Calculated properties

When C11H9BrN2O2 (P-1, #2) is calculated with r2SCAN+rVV10, the volume is 10 Å³ per atom.

We ran r2SCAN on RbCoPu2S4 (rubidium cobalt plutonium sulfide) (Cmcm, #63) and found that its net moment is 0.0 μB per atom.